First-principles data

Within r²SCAN+rVV10, the (100) surface of VNi3 (Pmmn) (8.1 Å film) is found to have an E_vac − EF of 5.09 eV.
Within DFT-r2SCAN, the (110) surface of RhPtCu4 (P4/mmm) (3.8 Å film) is found to have an E_vac − EF of 5.09 eV.
Within DFT (LDA), the La3NiSi3(010) surface (Imm2, #44) (8.7 Å film) is found to have an E_vac − EF of 3.25 eV.
Within DFT-r2SCAN, the Mg2Rh6C(111) surface (Fm-3m, #225) (18.1 Å film) is found to have an E_vac − EF of 4.66 eV.
Within r²SCAN+SOC, the HfIrCuAl(110) surface (F-43m, #216) (4.4 Å film) is found to have an E_vac − EF of 4.07 eV.
the CaInN(110) surface (P4/nmm, #129) (10.2 Å film) was studied in optB88-vdW, where its E_vac − EF equals 3.71 eV.
Within DFT-HSE06, a (100)-oriented film of SnAs (about 8 Å thick, with In for the outermost Sn) (remark: doubtful) is found to have an E_vac − EF of 4.49 eV.
Within HSE12, a (10-10)-oriented film of Zr2NiZn3 (about 9 Å thick (on the ordered crystal's own axes), with Ag for the outermost Zn) (remark: doubtful) is found to have an E_vac − EF of 3.66 eV.
Within DFT-PBEsol, the (0001) surface of NbGe2 (P6422) (11.3 Å film) is found to have an E_vac − EF of 4.25 eV.
A free-standing 2D crystal of NbTe2 (P-6m2, #187) (2 layers) was studied in r²SCAN+D3(BJ), where its E_vac − EF equals 5.23 eV.
Within DFT-r2SCAN, the (100) surface of Pd2Zn3Al2 (C2/m) (8.7 Å film) is found to have an E_vac − EF of 4.55 eV.
Within optB86b-vdW, the Mg8Bi(100) surface (I4/mmm, #139) (9.7 Å film) is found to have an E_vac − EF of 3.64 eV.